formula & space group & system & functional & theoretical E_gap [eV] \\
\hline
Zn3Al & I4/mmm & - & MS2 & 0.00 \\
Zn5S3Te2 & C2 & under uniaxial strain of +1.5% in the [010] direction & DSH & 2.84 \\
VIr & I41/amd & - & DFT (PBEsol) & 0.00 \\
Mg2ZnC3N6 & C2/m & - & HSE06 hybrid DFT & 4.37 \\